crystal, case, functional, remark, adsorption energy (negative if bound) [eV]
ZnMe2 adsorbed on bare Mo(110), "molecular adsorption, coverage 0.89 nm⁻²", rev-vdW-DF2, "the same calculation in r2SCAN+rVV10 missed its lab check; at best metastable, as a reacted form is lower in r2SCAN+rVV10", -1.33
"acetic acid adsorbed on Si0.5Ge0.5(100)-(2×1), with one Cl on each dimer atom", "molecular adsorption, coverage 0.82 nm⁻²", HSE06-D3//r²SCAN+rVV10, not checked against measurements; one random arrangement of the alloy, -0.39